Simulation summary

Crystal & Symmetry & System & measured & Functional & Remark & Vacuum work function [eV] \\
\hline
Ag$_8$In$_3$ & C2/m, no. 12 & (110) surface plane, 7.4 Å thick layer & - & HISS & - & 4.34 \\
SnHgS$_2$ & P$\bar{1}$, no. 2 & (010) surface plane, 10.4 Å thick layer & - & DFT-HSE06 & - & 5.23 \\
Zr2V3Ir & P63/mmc & (10-10) surface, 4.4 Å film & - & r2SCAN+SOC & - & 3.52 \\
Zr$_5$MoRh$_4$ & P4/mmm, no. 123 & (110) surface plane, 7.0 Å thick layer & - & vdW-DF2 & - & 3.81 \\
Ti$_4$AuC$_2$Sb & P$\bar{6}$m2, no. 187 & (11$\bar{2}$0) surface plane, 6.2 Å thick layer & - & DFT-HSE06 & - & 3.69 \\
RuNi$_2$Cu$_2$ & R$\bar{3}$m, no. 166 & (0001) surface plane, 10.2 Å thick layer & - & DFT-HSE06 & - & 4.29 \\
LaYInGa & F$\bar{4}$3m, no. 216 & (110) surface plane, 10.5 Å thick layer & - & r2SCAN+SOC & - & 3.20 \\
TiRuFeGe & F$\bar{4}$3m, no. 216 & (110) surface plane, 8.3 Å thick layer & - & DFT-PBEsol & - & 4.43 \\
SrCoSi & P4/nmm, no. 129 & (100) surface plane, 9.7 Å thick layer & - & DFT-PBEsol & - & 3.12 \\
NbRuP & Pnma & (010) surface, 5.6 Å film & - & DFT-r2SCAN & - & 4.39 \\
CaPd3Au2 & R-3m & (0001) surface, 21.0 Å film & - & AM05 & - & 3.30 \\
Y$_3$RhPd$_2$In$_2$Sn & Amm2, no. 38 & (010) surface plane, 19.7 Å thick layer & - & HSE12s & - & 3.52 \\
Ca2Mg4Zn & R-3m & (0001) surface, 7.4 Å film & - & DFT-r2SCAN & doubtful & 3.67 \\
V$_2$ZnN & P6$_3$/mmc, no. 194 & (10$\bar{1}$0) surface plane, 7.4 Å thick layer & - & DFT-r2SCAN & - & 4.17 \\
Na$_2$PdSe$_2$ & Cmc2$_1$, no. 36 & (100) surface plane, 5.5 Å thick layer & - & DFT-r2SCAN & - & 4.25 \\
Sc6In2N & Fm-3m & (111) surface, 10.3 Å film & - & DFT-r2SCAN & - & 3.90 \\
Cu$_2$VS$_4$ & - & substitutional phosphorus impurity at the sulfur site (P$_\text{S}$) in a sheet, 1 in every 16 substituted & - & DFT-HSE06 & doubtful & 6.34 \\
NbRh$_2$Al$_3$ & P4/mmm, no. 123 & (110) surface plane, 4.2 Å thick layer & - & DFT-r2SCAN & doubtful: the k-mesh, or the interpolation on it, may be too coarse & 4.46 \\
Ir3Si & - & (101) film, about 11 Å thick, with Pt for the outermost Ir & - & DFT-PBEsol & - & 5.26 \\
Zr$_3$Fe$_2$Au & - & (101)-cut slab, thickness ≈ 9 Å, indices referred to the ordered cell & - & DFT-PBEsol & - & 3.90 \\
rock-salt ThN & Fm-3m & (001) surface, 7.7 Å film & ThN (Fm-3m): work function = 3.1 eV & DFT-HSE06 & - & 2.13 \\
La$_3$Cu & Pnma, no. 62 & (100) surface plane, 7.0 Å thick layer & - & HISS & - & 2.82 \\
Zr$_2$CoS$_4$ & Cm, no. 8 & (010) surface plane, 8.9 Å thick layer & - & HSE12s & doubtful: this k-mesh is coarse for a metal & 4.30 \\
Ba$_2$Cu$_3$BiO$_6$ & P4/mmm, no. 123 & (101) surface plane, 3.7 Å thick layer & - & DFT-r2SCAN & - & 3.88 \\